{"formula": "F-terminated monoclinic HfO2(001) (7.6 bridging F/nm²)", "case": "surface F atom (bonded to 2 Hf, and to Zr of the adsorbate; 0.1 Å above the adsorbate-free surface's top heavy atom) beside intact adsorbed ZrCl4, coverage 0.95 per nm²", "xc": "HSE06 ΔSCF on r2SCAN+rVV10 geometries", "remark": "its lab check passed, but had no case like this; one of several forms of this termination; the surface is metastable, as it has a lower form", "core-level F 1s binding energy (from the vacuum level of the adsorbate-free surface, calibrated to one measured line) [eV]": 691.19}